Simulation summary

OsLiO3 (Pnna) / r2SCAN meta-GGA / largest atomic moment: 1.11 μB / magnetisation: 0.00 T